When In4IrCa [Pmma, orthorhombic] is calculated with HSE06 + SOC, the undoped Seebeck coefficient at 300 K is 1 μV/K, the undoped Seebeck coefficient at 600 K is 2 μV/K and the undoped Seebeck coefficient at 900 K is 3 μV/K.